{"formula": "β-Si3N4", "sg": "P63/m", "case": "Al on Si's site next to C on N's site, charge +1, spin 1/2, on the N site with 3 Si at a mean 1.73 Å, about C1 symmetry, nucleus: Al with 3 N at 1.78 to 1.79 Å and 1 C at 2.26 Å, part of the defect, 2.26 Å from the atom with the most spin", "xc": "DD-PBE0 on HSE06 geometries", "remark": "the isotropic part lacks core polarization", "isotropic ²⁷Al hyperfine coupling a [MHz]": 9.07, "axial ²⁷Al hyperfine coupling b (A∥ = a + 2b) [MHz]": 10.0}
{"formula": "V_O in amorphous In-Zn-O (In:Zn = 5:1 at. ratio)", "case": "Fermi level at the conduction band minimum, against ½O2", "xc": "DD-PBE0", "remark": "a learned potential made the glass; not checked against measurements; some of its traps are shallow in r2SCAN, and may ionise in a larger cell", "standard deviation over sites of the formation energy (charge 0) [eV]": 0.54}